At the r2SCAN level, trigonal SnTiHfBa3O9 (space group P3m1) shows a wavenumber of the lowest-lying optical phonon at the Brillouin zone centre (negative if imaginary) of 94.77 cm⁻¹, a mean electronic dielectric constant ε_∞ of 4.688, a long-wavelength refractive index n_∞ averaged over polarisation directions of 2.165 and a n_e − n_o of -0.010.

At the PET-OMAD-S (machine-learned potential) level, monoclinic Rb3CsI8 (space group Cm) shows a wavenumber of the lowest-lying optical phonon at the Brillouin zone centre (negative if imaginary) of 15.44 cm⁻¹.

According to PET-OMat-S (machine-learned potential), trigonal Al4AsSb3 (space group P3m1) has a wavenumber of the lowest-lying optical phonon at the Brillouin zone centre (negative if imaginary) of 42.18 cm⁻¹.

At the rVV10+SOC level, trigonal MgRaPH (space group P3m1) (ε_biax = -1% in the (0001) plane) shows a wavenumber of the lowest-lying optical phonon at the Brillouin zone centre (negative if imaginary) of 117.5 cm⁻¹.

At the PBEsol level, rhombohedral Cu4CaAs2 (space group R-3m) (under +6.75% shear between [0001] and [1-100]) shows a wavenumber of the lowest-lying optical phonon at the Brillouin zone centre (negative if imaginary) of 62.78 cm⁻¹.

At the r2SCAN level, rhombohedral Ni4CaO8 (space group R-3m) (uniaxially strained by -1% along [0001]) shows a wavenumber of the lowest-lying optical phonon at the Brillouin zone centre (negative if imaginary) of 147.3 cm⁻¹.

At the PBEsol level, ZrPd2 (space group I4/mmm) (on the lattice of TiPd2) shows a wavenumber of the lowest-lying optical phonon at the Brillouin zone centre (negative if imaginary) of 181.5 cm⁻¹.

According to PBEsol, LiFe2IO6 (space group R3) has a wavenumber of the lowest-lying optical phonon at the Brillouin zone centre (negative if imaginary) of 125.5 cm⁻¹.